DFT results

Al4 Fe7 Ge6 (Im-3m, no. 229), tin atom occupying an aluminum lattice site, 1 in 8 / PBEsol+DMFT / largest paramagnetic-state d-shell local moment at long times 1.081 Bohr magnetons / instantaneous d-shell moment (maximum over sites) 1.918 Bohr magnetons